gaseous As4⁻, doublet, anion of: tetraarsenic
functional: ωB97X-D3(BJ)
algebraically smallest Hirshfeld charge of an individual arsenic atom: -0.33 e
highest Hirshfeld charge on any As atom: -0.17 e
minimum As atomic spin population (Hirshfeld): 0.02
maximum Hirshfeld spin population ρ_s(As): 0.48